Computed values

Mg at the Σ9 (114)[1-10] symmetric tilt grain boundary in fcc Ir, 0.8 solute atoms/nm² | RPBE (remark: the same calculation in r2SCAN missed its lab check; a lower structure may exist) | most negative segregation energy among the sites, from the most stable site in bulk Ir (negative = attractive): -0.75 eV